Task: estimate the r2SCAN+rVV10 result for HgSb2O6 (space group P-31m).
Answer: magnetization M 0.0 μ_B/atom

Q: What does r2SCAN+rVV10 give for VBr$_3$ (space group #148)?
A: The magnetization M is 0.0 μ_B/atom.